{"formula": "Cs2NaVTe4", "sg": "C2", "xc": "evGW0", "calculated bandgap [eV]": 2.15}
{"formula": "C2H6O2Se", "sg": "C2/c", "xc": "r2SCAN+D4", "magnetization M [μ_B/atom]": 0.00}
{"formula": "LiNbN2", "sg": "Pc", "xc": "r2SCAN meta-GGA", "calculated direct gap Eg^dir [eV]": 1.96}
{"formula": "Cs5Ni2Cl9", "sg": "C2/m", "xc": "r2SCAN+U", "mean atomic volume [A^3/atom]": 33.1}